DFT results

The reaction O-AlMe2* + H2O → O-AlMe(OH)* + CH4 (co-reactant's ligand exchange; following O-H* + AlMe3 → O-AlMe2* + CH4; the grafted Al is bonded to two O and one OH of the surface) on hydroxylated monoclinic HfO2(001), with 7.6 bridging OH per nm² (cell area 1.06 nm²) was studied in transition-state theory on RPBE//r²SCAN+rVV10 (remark: r2SCAN+rVV10 missed its lab check on barriers; the barrier may be largely the molecule's release from another site; this method's largest rise lies between other states), where its log10 of the rate constant of crossing the barrier in s⁻¹ (from the adsorbed state, 400 °C) equals 6.0.